Computed values

Q: What does r2SCAN+rVV10 give for NaAlGeTe4 in I-4, no. 82?
A: The formation energy is -0.46 eV/atom.

Q: What does GGA-PBEsol give for LaScGe in I4/mmm?
A: The shear modulus is 24 GPa and the Young's modulus is 64 GPa.